amorphous Si61Al39 oxynitride with 17% N was studied in r2SCAN+rVV10 (remark: a learned potential made the glass; this method failed its lab check; its conductivities tend to be low), where its Allen–Feldman (AF) thermal conductivity at room temperature equals 1.05 W m-1 K-1 and its thermal diffusivity κ/(ρc) at room temperature equals 0.533 mm²/s.

glassy Zr-La-Si-O (cation ratio Zr:La:Si = 70:16:14) was studied in r2SCAN+rVV10 (remark: a learned potential made the glass; this method failed its lab check; its conductivities tend to be low), where its Allen–Feldman (AF) thermal conductivity at room temperature equals 0.885 W m-1 K-1 and its thermal diffusivity κ/(ρc) at room temperature equals 0.375 mm²/s.

Within r2SCAN+rVV10, glassy Si30Y6.1Ca4.5O30.9N28.5 (remark: a learned potential made the glass; this method failed its lab check; its conductivities tend to be low) is found to have an Allen–Feldman (AF) thermal conductivity at room temperature of 0.918 W m-1 K-1 and a thermal diffusivity κ/(ρc) at room temperature of 0.454 mm²/s.

Within r2SCAN+rVV10, glassy Si29Ca6.8Y4.4O36.5N23.3 (remark: a learned potential made the glass; this method failed its lab check; its conductivities tend to be low) is found to have an Allen–Feldman (AF) thermal conductivity at room temperature of 0.881 W m-1 K-1 and a thermal diffusivity κ/(ρc) at room temperature of 0.436 mm²/s.

glassy Te-Ge (13 at.% Ge, balance Te) was studied in r2SCAN+rVV10 (remark: a learned potential made the glass; this method failed its lab check; its conductivities tend to be low), where its Allen–Feldman (AF) thermal conductivity at room temperature equals 0.129 W m-1 K-1 and its thermal diffusivity κ/(ρc) at room temperature equals 0.115 mm²/s.

glassy Hf-Al-Zr-Si-O (cation ratio Hf:Al:Zr:Si = 60:20:14:6) was studied in r2SCAN+rVV10 (remark: a learned potential made the glass; this method failed its lab check; its conductivities tend to be low), where its Allen–Feldman (AF) thermal conductivity at room temperature equals 0.822 W m-1 K-1 and its thermal diffusivity κ/(ρc) at room temperature equals 0.328 mm²/s.

Within r2SCAN+rVV10, amorphous Hf57Al31Si6Ti6 oxide (remark: a learned potential made the glass; this method failed its lab check; its conductivities tend to be low) is found to have an Allen–Feldman (AF) thermal conductivity at room temperature of 0.856 W m-1 K-1 and a thermal diffusivity κ/(ρc) at room temperature of 0.341 mm²/s.

glassy Te-Sb-Ge (36 at.% Sb and 8 at.% Ge, balance Te) was studied in r2SCAN+rVV10 (remark: a learned potential made the glass; this method failed its lab check; its conductivities tend to be low), where its Allen–Feldman (AF) thermal conductivity at room temperature equals 0.154 W m-1 K-1 and its thermal diffusivity κ/(ρc) at room temperature equals 0.132 mm²/s.

glassy Se-Sb-Ge (33 at.% Sb and 31 at.% Ge, balance Se) was studied in r2SCAN+rVV10 (remark: a learned potential made the glass; this method failed its lab check; its conductivities tend to be low), where its Allen–Feldman (AF) thermal conductivity at room temperature equals 0.169 W m-1 K-1 and its thermal diffusivity κ/(ρc) at room temperature equals 0.121 mm²/s.

Within r2SCAN+rVV10, glassy Al-Hf-Nb-O (cation ratio Al:Hf:Nb = 40:31:29) (remark: a learned potential made the glass; this method failed its lab check; its conductivities tend to be low) is found to have an Allen–Feldman (AF) thermal conductivity at room temperature of 0.869 W m-1 K-1 and a thermal diffusivity κ/(ρc) at room temperature of 0.360 mm²/s.

glassy (Hf0.54Si0.27Zr0.19)O2 was studied in r2SCAN+rVV10 (remark: a learned potential made the glass; this method failed its lab check; its conductivities tend to be low), where its Allen–Feldman (AF) thermal conductivity at room temperature equals 0.713 W m-1 K-1 and its thermal diffusivity κ/(ρc) at room temperature equals 0.311 mm²/s.

Within r2SCAN+rVV10, amorphous Ge25Se75 (remark: a learned potential made the glass; this method failed its lab check; its conductivities tend to be low) is found to have an Allen–Feldman (AF) thermal conductivity at room temperature of 0.143 W m-1 K-1 and a thermal diffusivity κ/(ρc) at room temperature of 0.112 mm²/s.

glassy In-Mg-O (cation ratio In:Mg = 90:10) was studied in r2SCAN+rVV10 (remark: a learned potential made the glass; this method failed its lab check; its conductivities tend to be low), where its Allen–Feldman (AF) thermal conductivity at room temperature equals 0.777 W m-1 K-1 and its thermal diffusivity κ/(ρc) at room temperature equals 0.314 mm²/s.

Within r2SCAN+rVV10, glassy Te-Si (45 at.% Si, balance Te) (remark: a learned potential made the glass; this method failed its lab check; its conductivities tend to be low) is found to have an Allen–Feldman (AF) thermal conductivity at room temperature of 0.131 W m-1 K-1 and a thermal diffusivity κ/(ρc) at room temperature of 0.116 mm²/s.

Within r2SCAN+rVV10, glassy Na16.7O58.3Si25 (remark: a learned potential made the glass; this method failed its lab check; its conductivities tend to be low) is found to have an Allen–Feldman (AF) thermal conductivity at room temperature of 0.748 W m-1 K-1 and a thermal diffusivity κ/(ρc) at room temperature of 0.384 mm²/s.

Within r2SCAN+rVV10, amorphous Si65N30O5 at 2.504 g/cm³ (remark: a learned potential made the glass; this method failed its lab check; its conductivities tend to be low) is found to have an Allen–Feldman (AF) thermal conductivity at room temperature of 0.845 W m-1 K-1 and a thermal diffusivity κ/(ρc) at room temperature of 0.470 mm²/s.